{"formula": "a free-standing (110) film of 6 cation layers cut from tetragonal (P42/nmc) Hf0.5Zr0.5O2", "case": "indexed on a 3.6 × 3.6 × 5.2 Å cell, Hf and Zr in alternate planes, with 2 HF taken up on each face per 26 Å² cell", "xc": "one-shot HSE06 on r2SCAN+rVV10 orbitals and geometries", "remark": "not checked against measurements; it may have no barrier to the lower form; sensitive to the arrangement of H; only metastable", "shift in bulk-based ionization potential from the bare-slab value (averaged over both surfaces) [eV]": -0.62}
{"formula": "Pbcn ZrO₂ (100) slab in vacuum (6 cation layers)", "case": "indexed with a = 5.0 Å, b = 5.6 Å, c = 5.2 Å, coverage of 2 H₂O per 29 Å² on each surface", "xc": "one-shot HSE06 on r2SCAN+rVV10 orbitals and geometries", "remark": "not checked against measurements; the Pbcn crystal isn't quite a minimum; sensitive to the arrangement of H", "shift in bulk-based ionization potential from the bare-slab value (averaged over both surfaces) [eV]": -1.95}
{"formula": "T-phase (P42/nmc) HfO₂ (112) film with 8 layers of metal ions and vacuum on both sides", "case": "indexed with a = 3.6 Å, b = 3.6 Å, c = 5.2 Å, coverage of 4 H₂O per 36 Å² on each surface", "xc": "one-shot HSE06 on r2SCAN+rVV10 orbitals and geometries", "remark": "not checked against measurements; it may have no barrier to the lower form; some molecules are loosely bound and turn easily; sensitive to the arrangement of H; only metastable", "shift in bulk-based ionization potential from the bare-slab value (averaged over both surfaces) [eV]": 0.05}